According to r2SCAN-D4/SMD//B3LYP-D4, bond-breaking attack by water, assisted by H2NCH2CH2NH2, on the Si–O bond of the low-k SiOCH model cluster Si(OSiH$_3$)$_2$(CH$_3$)–OSiH$_3$ in the aqueous phase (3 extra explicit H2O, [etchant] = 1 M, associative pathway) (remark: this method missed its lab check; the change with temperature is unreliable) has a per-bond log10 TST rate (rate in s⁻¹) for 1 M etchant at T = 80 °C of 2.9.

According to DLPNO-CCSD(T)/CBS//B3LYP-D4 plus ωB97M-V/SMD solvation, the aqueous oxidation of the Si-C bond of SiF3-CH3 (a cluster model of a low-k organosilicate) by H2O2 with F⁻ (3 more explicit waters, c(etchant) = 1 mol/L, etchant preassembled, oxidation in multiple steps) (remark: this method missed its lab check; the change with temperature is unreliable) has a lg(k/s⁻¹) per bond from Eyring theory at 80 °C and c(preassociated etchant) = 1 mol/L of -8.5.

At the LC-ωPBE-D3(BJ)/SMD//B3LYP-D4 level, the H$_2$O$_2$-induced oxidation in water of the Ge–Si linkage in a Ge(SiH$_3$)F$_2$–SiH$_3$ cluster representing SiGe (3 additional explicit water molecules, 1 M etchant, stepwise oxidation) (remark: this method missed its lab check; the change with temperature is unreliable; ωB97M-V's barriers for Ge and SiGe are far above those from measured etch rates) shows a per-bond log10 TST rate (rate in s⁻¹) for 1 M etchant at T = 80 °C of -4.9.

According to PBE0-D3(BJ)/SMD//B3LYP-D4, the Sn-O bond-breaking reaction in aqueous etching of Sn silicate by the F⁻ ion (cluster model Sn(OH)$_3$-OSi(OH)$_3$) (1 M etchant, 3 more waters treated explicitly, bond from the metal to the incoming group forms first) (remark: this method missed its lab check; the change with temperature is unreliable; the metal has fewer neighbors than in many solids, so may react far more easily than its film; the metal may hold too few waters; ωB97M-V's barriers on metals are below measured ones; forms with a further bridge, which can be much lower, were left out) has a per-bond log10 TST rate (rate in s⁻¹) for 1 M etchant at T = 80 °C of 8.4.

According to LC-ωPBE-D3(BJ)/SMD//B3LYP-D4, the reaction of the OH⁻ anion with Ga(OH)$_2$(H$_2$O)–OGa(OH)$_2$(H$_2$O) (model compound for Ga$_2$O$_3$) that cleaves the Ga–O linkage in water (hydrolytic pathway, 1 M etchant, 3 added explicit waters) (remark: this method missed its lab check; the change with temperature is unreliable; the metal has fewer neighbors than in many solids, so may react far more easily than its film; the metal may hold too few waters; ωB97M-V's barriers on metals are below measured ones; forms with a further bridge, which can be much lower, were left out) has a per-bond log10 TST rate (rate in s⁻¹) for 1 M etchant at T = 80 °C of 8.4.

According to r2SCAN-D4/SMD//B3LYP-D4, the aqueous cleavage of the Ge-O bond of Ge(OH)2F-OSiH3 (a cluster model of SiGe's oxide) by water (3 further explicit waters, in pure water, associative path) (remark: this method missed its lab check; the change with temperature is unreliable) has a common logarithm of the transition-state theory (TST) rate per bond per second in pure water at 80 °C of 8.3 and a common logarithm of the transition-state theory (TST) rate per bond per second in pure water at 160 °C of 7.8.

According to LC-ωPBE-D3(BJ)/SMD//B3LYP-D4, the aqueous cleavage of the Sn-O bond of Sn(CH3)(OH)2-OSn(OH)2CH3 (a cluster model of a tin-oxo resist) by acetic acid (3 further explicit waters, etchant at 1 mol/L, a path on which the metal first binds the new group) (remark: this method missed its lab check; the change with temperature is unreliable; rough, as its top isn't a saddle; the metal has fewer neighbors than in many solids, so may react far more easily than its film; the metal may hold too few waters; ωB97M-V's barriers on metals are below measured ones; forms with a further bridge, which can be much lower, were left out) has a per-bond log10 TST rate (rate in s⁻¹) for 1 M etchant at T = 80 °C of 9.7.

According to DLPNO-CCSD(T)/CBS//B3LYP-D4 plus ωB97M-V/SMD solvation, the Si–Si bond-breaking reaction of SiH$_2$(SiH$_3$)-SiH$_3$, a cluster model for silicon, with HF plus HCl in water (direct mechanism with no adduct intermediate, 3 additional explicit waters, preformed etchant complex at 1 mol/L) (remark: this method missed its lab check; the change with temperature is unreliable) has a lg(k/s⁻¹) per bond from Eyring theory at 80 °C and c(preassociated etchant) = 1 mol/L of -9.8.

According to DLPNO-CCSD(T)/CBS//B3LYP-D4 plus ωB97M-V/SMD solvation, the aqueous In(OH)$_2$(H$_2$O)-AsH$_2$ + HF reaction (In–As cleavage, InAs cluster model) (1 M etchant, 3 more waters treated explicitly, bond from the metal to the incoming group forms first) (remark: this method missed its lab check; the change with temperature is unreliable; the metal has fewer neighbors than in many solids, so may react far more easily than its film; the metal may hold too few waters; ωB97M-V's barriers on metals are below measured ones) has a per-bond log10 TST rate (rate in s⁻¹) for 1 M etchant at T = 80 °C of -2.7.

At the PBE0-D3(BJ)/SMD//B3LYP-D4 level, the aqueous cleavage of the Si-N bond of Si(SiH3)2(NH2)-NHSiH3 (a cluster model of silicon-rich nitride) by acid hydrolysis with H3O⁺ (3 extra explicit H2O, [etchant] = 1 M, associative pathway) (remark: this method missed its lab check; the change with temperature is unreliable; ωB97M-V's Si-N barriers are far below those from measured etch rates) shows a per-bond log10 TST rate (rate in s⁻¹) for 1 M etchant at T = 80 °C of 8.4 and a per-bond log10 TST rate (rate in s⁻¹) for 1 M etchant at T = 160 °C of 7.4.

At the r2SCAN-D4/SMD//B3LYP-D4 level, the oxidation of the Si-Si bond in the silicon cluster model SiH$_2$(OH)-SiH$_2$SiH$_3$ by H$_2$O$_2$ in aqueous solution (3 additional explicit water molecules, 1 M etchant, stepwise oxidation) (remark: this method missed its lab check; the change with temperature is unreliable) shows a per-bond log10 TST rate (rate in s⁻¹) for 1 M etchant at T = 80 °C of 2.4.

At the PBE0-D3(BJ)/SMD//B3LYP-D4 level, the reaction of the OH⁻ anion with Ga(OH)$_2$(H$_2$O)–NHGa(OH)$_2$(H$_2$O) (model compound for GaN) that cleaves the Ga–N linkage in water (hydrolytic pathway, 1 M etchant, 3 added explicit waters) (remark: this method missed its lab check; the change with temperature is unreliable; the metal has fewer neighbors than in many solids, so may react far more easily than its film; the metal may hold too few waters; ωB97M-V's barriers on metals are below measured ones; forms with a further bridge, which can be much lower, were left out) shows a per-bond log10 TST rate (rate in s⁻¹) for 1 M etchant at T = 80 °C of 3.2.

According to LC-ωPBE-D3(BJ)/SMD//B3LYP-D4, the aqueous cleavage of the Si-N bond of Si(NH2)2(OH)-NHSiH3 (a cluster model of silicon nitride) by water (helped by F⁻) (3 further explicit waters, etchant at 1 mol/L, associative path) (remark: this method missed its lab check; the change with temperature is unreliable; ωB97M-V's Si-N barriers are far below those from measured etch rates) has a per-bond log10 TST rate (rate in s⁻¹) for 1 M etchant at T = 80 °C of -0.3.

According to LC-ωPBE-D3(BJ)/SMD//B3LYP-D4, aqueous-phase HCl attack cleaving the Zr–N linkage of the Zr(OH)$_3$-NHZr(OH)$_3$ cluster representing an oxidized zirconium nitride surface (3 additional explicit water molecules, 1 M preassociated etchant, incoming ligand binds to the metal first) (remark: this method missed its lab check; the change with temperature is unreliable; rough, as its top isn't a saddle; the metal has fewer neighbors than in many solids, so may react far more easily than its film; the metal may hold too few waters; ωB97M-V's barriers on metals are below measured ones; forms with a further bridge, which can be much lower, were left out) has a lg(k/s⁻¹) per bond from Eyring theory at 80 °C and c(preassociated etchant) = 1 mol/L of 2.6.

At the LC-ωPBE-D3(BJ)/SMD//B3LYP-D4 level, the reaction of the Ga$_2$O$_3$ model cluster Ga(OH)$_2$(H$_2$O)-OGa(OH)$_2$(H$_2$O) with two molecules of HF in water that breaks the Ga–O bond (3 additional explicit water molecules, 1 M preassociated etchant, incoming ligand binds to the metal first) (remark: this method missed its lab check; the change with temperature is unreliable; the metal has fewer neighbors than in many solids, so may react far more easily than its film; the metal may hold too few waters; ωB97M-V's barriers on metals are below measured ones; forms with a further bridge, which can be much lower, were left out) shows a lg(k/s⁻¹) per bond from Eyring theory at 80 °C and c(preassociated etchant) = 1 mol/L of 5.6.

According to ωB97M-V/C-PCM//B3LYP-D4, the H$_2$O$_2$-induced oxidation in water of the Ga–Sb linkage in a Ga(OH)$_2$(H$_2$O)–SbH$_2$ cluster representing GaSb (3 additional explicit water molecules, 1 M etchant, stepwise oxidation) (remark: this method missed its lab check; the change with temperature is unreliable; B3LYP-D4 and ωB97M-V disagree, so the saddle may be misplaced; probably too high, as this functional overestimates saddles with a long O-O bond; the metal has fewer neighbors than in many solids, so may react far more easily than its film; the metal may hold too few waters; ωB97M-V's barriers on metals are below measured ones) has a per-bond log10 TST rate (rate in s⁻¹) for 1 M etchant at T = 80 °C of -4.6.